With HSE06, we obtain for a Mn atom occupying a Hf lattice site in hafnon (hafnium silicate) (energetically preferred configuration in each charge state) (remark: the supercell may bias an open shell's anisotropy; not checked against measurements) a ∂E^f/∂ε_biax, (001) plane, tensile ε > 0, q = -2, E_F = VBM of -74 meV/% and a formation energy change per unit tensile strain under [100] uniaxial stress, q = -2, E_F at the valence band maximum of -35 meV/%. Calculations on a Cd atom occupying a Si lattice site in alpha-quartz silica (space group P3₂21, trigonal) (total magnetic moment 0 μB for q = 0 and 1 μB for q = -1) with HISS (remark: it has rearranged away from the named sites; a lower electronic state was found; such values missed their lab check) yield a vertical PL energy, conduction band electron captured by the defect at q = 0 of 0.20 eV and a vertical valence-band-to-defect transition energy, initial charge 0 of 8.77 eV. With DD-PBE0 on HSE06 geometries, we obtain for an Al atom occupying a Ga lattice site next to a native O interstitial in IGZO (space group P2/m, monoclinic) (Ga and Zn ordered in rows, charge +1, spin 1/2, about Cs symmetry, nucleus: In with 6 O at 2.16 to 2.24 Å, 4.62 Å from the atom with the most spin) a ¹¹⁵In nuclear quadrupole coupling constant of 186 MHz and a local spin population from Voronoi analysis of -0.001 electrons. Calculations on Y₂Ni₂Sn (space group Immm, orthorhombic) (r2SCAN-optimized geometry with lattice parameters a < b < c) with r2SCAN + Boltzmann transport with a constant mean free path (remark: this method missed its lab check; the bands' parts of the mean Hall coefficient nearly cancel, so unequal scattering could change even its sign) yield a single-band carrier concentration at 295 K from the absolute value of the mean R_H of 4.36 ×10²² cm⁻³ and a μ_Hall/ℓ (T = 295 K, MFP ℓ in nm) of 0.913 cm²/(V s). With HSE06//r2SCAN+rVV10, we obtain for the fluorinated wurtzite ZnO(0001) surface with an initial bridging F coverage of 5.6 nm⁻² and 1.8 O atoms per nm² each replaced by 2 F atoms (simulation cell with a 1.08 nm² cross-section parallel to the surface) (remark: a rebuilt layer, which a real surface needn't reach; the polar slab has an unscreened field) a surface-modification-induced change in vacuum level relative to the electrostatic potential at the slab center of 0.40 eV. With RPBE on rescaled r2SCAN geometries, we obtain for a substrate-free layer, 1.94 nm thick, parallel to the (100) plane of rhodium aluminide (space group Pm3̄m, cubic) (13-atomic-layer slab, Al termination on both surfaces, 300 K, current ∥ [010]) (remark: not checked against measurements) a width-normalised Sharvin conductance G_Sh/W of 15.5 G₀/nm, a ballistic conductance per unit area of 0.610 ×10¹⁵ S/m², a ballistic conductance per area normalized to the bulk value of 1.27, a σ/σ_bulk in the constant relaxation time approximation with τ = τ_bulk of 0.982 and a majority-spin ballistic conductance fraction G_maj/(G_maj + G_min) of 60 %. With r2SCAN, we obtain for interstitial H near the interface of amorphous HfO2 on amorphous In3GaZn2O8 (6.3 Å into the amorphous In3GaZn2O8 from interface 1, bonded to 1 O at charge +1, bonded to 2 In at charge -1) (remark: one site in one model; shallow levels aren't counted) a Fermi-level-independent charge state in the band gap of amorphous In₃GaZn₂O₈ of 1 e. With r2SCAN-D4//ωB97X-D3(BJ), we obtain for gaseous Al(vinyl)2 (name: divinylaluminium) (remark: not checked against measurements) an IE_v of 7.25 eV, an adiabatic ionization energy of 6.38 eV, a vertical electron affinity EA_v of 0.56 eV, an EA_ad of 0.96 eV and a VDE of the anion of 1.26 eV. With rev-vdW-DF2//r2SCAN+rVV10, we obtain for the reaction OH(surface) + HCl(g) → Cl(surface) + H2O(g) on hydroxylated rutile SnO2(110), with 4.7 terminal OH and 4.7 bridging OH per nm², after replacing 0.8 OH per nm² by Cl (simulation cell with a 1.29 nm² cross-section parallel to the surface) (remark: not checked against measurements; sensitive to the slab's thickness) a mean ΔE_rxn from zero up to this coverage of -0.35 eV. Calculations on CH3CCH adsorbed on Si-terminated NiSi2(111) with RPBE//rev-vdW-DF2 (remark: the same calculation in rev-vdW-DF2 missed its lab check on binding energies) yield a harmonic-oscillator adsorption free energy at 10 Pa, 200 °C of 0.39 eV, a harmonic-oscillator adsorption free energy at 10 Pa, 300 °C of 0.66 eV and a harmonic-oscillator adsorption free energy at 10 Pa, 400 °C of 0.93 eV. With HSE06 on r2SCAN geometries, we obtain for an O atom (bonded to 2 In and 1 Ga at 1.83 to 2.38 Å) in amorphous In-Ga-Zn oxide (In:Ga:Zn = 5:1:3) (defect-free, quenched sample 2) (remark: such values missed their lab check; a learned potential made the glass) a C_Q(¹⁷O) of 4.74 MHz. With r2SCAN+rVV10, we obtain for polar orthorhombic (Pca21) ZrO₂ with Sn on 12.5% of the cation sites (stress-free, single Zr₂₈Sn₄O₆₄ special quasirandom structure, collective polarization reversal through the nonpolar tetragonal intermediate) a transition-state cell volume normalized per cation site of 34.02 Å^3 and a calculated band-gap energy (at the transition state) of 4.29 eV. Calculations on Sn on Hf's site next to a vacancy of O in monoclinic HfO2 (space group P21/c) (charge +2, on the O site with 3 Hf at 2.04 to 2.14 Å, atom: O with 3 Hf at 2.08 to 2.41 Å and 1 Sn at 2.13 Å, 2.1 Å from the defect) with r2SCAN ΔSCF (remark: such values missed their lab check) yield an O 1s binding energy shift with respect to the corresponding site in the pristine bulk of 0.90 eV, an O 1s core-level shift with respect to the site-averaged pristine bulk value of 1.14 eV, an O 1s BE shift due to initial-state effects, relative to the same lattice site in the pristine bulk of 1.10 eV and a core-hole screening component of the oxygen 1s XPS chemical shift vs. the same crystallographic site in the defect-free crystal of -0.20 eV. Calculations on [Co(CHN₄)(H₂O)₅]⁺(aq) (octahedral, quartet, ligand bound by 1 ring N; ligand, in any protonation state: tetrazolate) with ωB97M-V/SMD//B3LYP-D4 with no outer waters yield an E_HOMO of -10.084 eV, a lowest unoccupied molecular orbital (LUMO) energy (state may be diffuse) of 0.488 eV, a Gibbs energy of solvation in a continuum solvent of -386.7 kJ/mol and a dipole moment about the center of mass of 16.57 D. Calculations on an isolated pair of neutral Nb and Pt atoms (lowest electronic state found, head-on collision, by centre-of-mass energy) with scalar-relativistic MP2 (remark: not checked against measurements) yield an apsis of the collision at 300 eV of 0.956 Å and an apsis of the collision at 1000 eV of 0.724 Å. Calculations on the sublimation Al2(C9H10NO)2(Me)4(s) → Al2(C9H10NO)2(Me)4(g) (C9H10NO has SMILES [O-]C1CCCc2cccnc21) (molecular crystal, space group C2, 1 formula unit per primitive cell, an ordered model of a disordered crystal) with r2SCAN+rVV10//rev-vdW-DF2 (remark: the same calculation in rev-vdW-DF2 missed its lab check on differences between like compounds) yield a static sublimation energy without vibrational contributions of 185.7 kJ/mol and a molar enthalpy of sublimation at T = 298 K, taken as the electronic sublimation energy minus 2RT of 180.8 kJ/mol. With r2SCAN+rVV10, we obtain for a zero-bias junction of FE Hf₀.₅Zr₀.₅O₂(001) (Pca2_1) with Ta-terminated TaN(111) on both sides (8 cation planes thick, ordered alloy, rock-salt TaN strained to fit the film, abrupt single-domain model, polarization counted from cubic fluorite, polarized from bottom to top, with one O vacancy in the outermost layer at the bottom interface, one per 79 Å², neutral cell) (remark: not checked against measurements; an electrode reconstructed) a shortest vacancy–Zr distance after geometry optimization of 2.29 Å, a shortest vacancy–Ta distance after geometry optimization of 1.91 Å, a shortest vacancy–O distance after geometry optimization of 2.49 Å, a shortest vacancy–N distance after geometry optimization of 2.60 Å and a shortest vacancy–Hf distance after geometry optimization of 2.59 Å. Calculations on the decomposition of surface-bound CH₂CHCHCHCHCHCC to surface-bound CHCHCHCHCHCHCC and hydrogen adatom on Cu(111) with rev-vdW-DF2 (remark: this method missed its lab check) yield an activation barrier relative to the adsorbed reactant of 1.38 eV. With r2SCAN-D4/SMD//B3LYP-D4, we obtain for the aqueous oxidation of the Si-Ge bond of SiH-Ge at a corner of a ten-atom cage cut from silicon and capped with H, as on a (111) face, with Si elsewhere (a cluster model of SiGe) by HO2⁻ (3 further explicit waters, etchant at 1 mol/L, multistep oxidation) (remark: this method missed its lab check; ωB97M-V's barriers for Ge and SiGe are far above those from measured etch rates) a largest free energy barrier at 25 °C measured from the reactants or any preceding minimum of 35.1 kJ/mol and a log₁₀(k_TST/s⁻¹) per bond (25 °C, [etchant] = 1 M) of 6.6. Calculations on gaseous LaCl2(OMe)⁻ (doublet, anion of: dichloro(methoxo)lanthanum) with ωB97X-D3(BJ) yield a lanthanum–chlorine distance (centre to ligand) of 2.693 Å, an interatomic distance d(La-O) of 2.182 Å, a θ(Cl–La–Cl) of 114 deg and an angle Cl-La-O of 111 deg. Calculations on SiH₂I₂ + HCOOH → SiHI₂OCHO + H₂ (gas-phase protonolysis) with transition-state theory with Eckart tunneling on ωB97M-V//ωB97X-D3(BJ) (remark: this method missed its lab check on rates) yield a log10(k_∞/cm³ molecule⁻¹ s⁻¹) at 100 °C of -27.7, a log10(k_∞/cm³ molecule⁻¹ s⁻¹) at 200 °C of -25.1, a log10(k_∞/cm³ molecule⁻¹ s⁻¹) at 300 °C of -23.3 and a log10(k_∞/cm³ molecule⁻¹ s⁻¹) at 400 °C of -22.1. With rev-vdW-DF2, we obtain for PH2 adsorbed on Ni/Si-terminated NiSi(111) a net QTAIM charge on the adsorbate of -0.40 e, a ΔΦ_ads at an area of 1.16 nm² per adsorbate of -0.41 eV and a top harmonic vibrational frequency of the adsorbed species of 2348 cm^-1. With PW6B95-D3(BJ)//ωB97X-D3(BJ), we obtain for the gas-phase reaction Hf(N(CH3)2)3Cp + SiH3NHSiH3 → Hf(N(SiH3)2)(N(CH3)2)2Cp + HN(CH3)2 (second reactant: a molecular model of an imide bridge; surface modeled: silicon nitride) (remark: not checked against measurements) a H(TS) − H(separated reactants) at 298 K on the singlet (S = 0) surface of 6.4 kJ/mol. With r2SCAN+rVV10//rev-vdW-DF2, we obtain for CH₃F* on Ir(211) (remark: the same calculation in rev-vdW-DF2 missed its lab check) an adsorption energy, with more negative values meaning stronger binding of -0.49 eV and a formation energy relative to CH₄(g), HF(g) and H₂(g) of 0.71 eV. With scalar-relativistic r2SCAN, we obtain for an isolated Ta⁰–Tl⁰ atom pair (lowest-energy electronic solution found) an energy gap between the two lowest electronic configurations found at 1.8 Å of 0.04 eV, an energy gap between the two lowest electronic configurations found at 2 Å of 0.11 eV, an energy gap between the two lowest electronic configurations found at 2.2 Å of 0.23 eV, an energy gap between the two lowest electronic configurations found at 2.4 Å of 0.02 eV and an energy gap between the two lowest electronic configurations found at 2.6 Å of 0.14 eV. Calculations on a coherent rutile TiO₂/HfO₂ multilayer with periodic (101) stacking ((m, n) = (2, 1) cation layers, stress σ = 0, space group P21/c) with DD-PBE0 on r2SCAN+rVV10 geometries (remark: not checked against measurements; the rutile cell can't hold a distortion that may lower it) yield a calculated band-gap energy of 3.53 eV. Calculations on acid attack by aqueous H₃O⁺ on the silicon nitride model cluster Si(NH₂)₂F-NHSiH₃ with hydrolysis of its Si–N bond (1 further explicit water, etchant at 1 mol/L, an alternative to the lowest path found, associative path) with r2SCAN-D4/SMD//B3LYP-D4 (remark: this method missed its lab check; with so few waters the separated reactants lie too high, so the etchant seems too reactive; ωB97M-V's Si-N barriers are far below those from measured etch rates) yield a largest free energy barrier at 25 °C measured from the reactants or any preceding minimum of 71.4 kJ/mol. With ωB97M-V//ωB97X-D3(BJ), we obtain for gaseous PtO3 (name: platinum trioxide) a proportion of O 2p character in the extra electron's orbital in the optimised anion structure of 74 %, a proportion of Pt 5d character in the extra electron's orbital in the optimised anion structure of 24 % and an RMS radius of the excess-electron orbital in the relaxed anion of 1.6 Å. Calculations on interstitial C in NiAl (space group Pm-3m) (most stable site, C taken from diamond) with RPBE on rescaled r2SCAN geometries (remark: not checked against measurements) yield an E_sol (no ZPE) of 2.85 eV. With r2SCAN, we obtain for w-GaN with 12.5% Hf and 4.17% compensating vacancies on the cation sublattice (zero pressure, single Ga₄₀Hf₆N₄₈ SQS realization, uniform (no nucleation or domain walls) switching through the layered hexagonal structure) (remark: not checked against measurements) a ΔE_sw (switching barrier) of 315.1 meV per formula unit, a total energy change on polarization reversal with the dopant configuration frozen of -0.8 meV per formula unit and a spontaneous polarization P_s (half the switched charge along c) of 121.1 μC/cm². Calculations on a substrate-free Hf₀.₅Zr₀.₅O₂ film with a thickness of 8 cation layers, cut parallel to the (011) plane of the polar Pca21 crystal (P_s along c, interleaved Hf and Zr atomic layers, double-sided H₂O adsorption, 1 per side per 37 Å² cell) with r2SCAN+rVV10 (remark: not checked against measurements) yield an energy of the uncleaved crystal above the bulk monoclinic phase (space group P21/c) of 38.7 meV per cation. Calculations on the gas-phase reaction MoCl5 + cyclo[CH2SiH2CH2SiH2] → Mo(CH2SiH2CH2SiH2Cl)Cl4 (second reactant: a molecular model of a carbosilane ring of two Si; surface modeled: a low-k organosilicate) with transition-state theory with Eckart tunneling on ωB97M-V//ωB97X-D3(BJ) (ωB97X-V for some structures) (remark: not checked against measurements) yield a log10(k_∞/cm³ molecule⁻¹ s⁻¹) at 100 °C of -26.5, a log10(k_∞/cm³ molecule⁻¹ s⁻¹) at 200 °C of -24.1, a log10(k_∞/cm³ molecule⁻¹ s⁻¹) at 300 °C of -22.6 and a log10(k_∞/cm³ molecule⁻¹ s⁻¹) at 400 °C of -21.4.